r2SCAN+rVV10 predicts that C6H18Cl2MnN18O4 (P3, no. 143) has a bulk modulus B of 22 GPa. r²SCAN gives NiMnSe2 (P-3m1) a bulk modulus B of 81 GPa. r²SCAN predicts that CrPd6Cu (P4/mmm, no. 123) has a bulk modulus B of 173 GPa. r²SCAN predicts that BaIrGa4 (Pmma, no. 51) has a bulk modulus B of 62 GPa.